Calculated properties

formula	symmetry	system	functional	remark	result
In2Ga2AlAs5	R3m	neutral In-on-As antisite (next to 1 Al and 3 In), 40-atom cell	r²SCAN+D3(BJ)	-	theoretical gap between filled and empty levels 0.000 eV
rhombohedral Ge3Si	R3m	neutral Ge self-interstitial (Ge_i), 28-atom host supercell	PBE	-	theoretical gap between filled and empty levels 0.000 eV
trigonal GaAl2PAs2	P3m1	neutral As vacancy (V_As) (next to 4 Al), biaxial ε_∥ = +1.5%, (0001) plane in the ordered lattice's basis, cell size 24 atoms	HSE06	-	theoretical gap between filled and empty levels 0.000 eV
tetragonal Cd3Hg2Te5	I-4m2	substitutional As impurity at the Te site (As_Te) (next to 4 Cd), doped with 20% arsenic	PBE	-	theoretical gap between filled and empty levels 0.000 eV
cubic AlSb (aluminum antimonide)	F-43m	substitutional Pb impurity at the Al site (Pb_Al), doped with 12.5% lead	LDA	-	theoretical gap between filled and empty levels 0.000 eV
trigonal CdHg2SeTe2	P3m1	substitutional Br impurity at the Se site (Br_Se), 1 out of 4	LDA	-	theoretical gap between filled and empty levels 0.000 eV
monoclinic Ge9Si7	Pm	neutral Ge vacancy (V_Ge) (site 8 of 9), 32-atom host supercell	PBEsol	-	theoretical gap between filled and empty levels 0.000 eV
hexagonal HfC (hafnium carbide)	P63mc	substitutional N impurity at the C site (N_C) (site 1 of 2), doped with 6.25% nitrogen	PBE0	-	theoretical gap between filled and empty levels 0.000 eV
orthorhombic Ti2N2O	Cmc21	neutral N vacancy (V_N), 30-atom host supercell	r²SCAN0	-	theoretical gap between filled and empty levels 1.728 eV; net spin moment of the cell 1 μB; largest spin moment on one atom 0.177 μB
trigonal Ga3PAs2	P3m1	neutral Ga vacancy (V_Ga) (site 6 of 6), 36-atom host supercell	HSE06	doubtful: the moment doesn't fit the electron count, so bands are partly filled on this k-mesh	theoretical gap between filled and empty levels 0.000 eV; net spin moment of the cell 2 μB; largest spin moment on one atom 0.287 μB
In4Sb3As	P-43m	Pb substituting for In, 1 in 16	r2SCAN	-	theoretical gap between filled and empty levels 0.000 eV
InGaAlAs3	Pm	Pb substituting for Al (site 1 of 2), 1 in 4	r2SCAN	-	theoretical gap between filled and empty levels 0.000 eV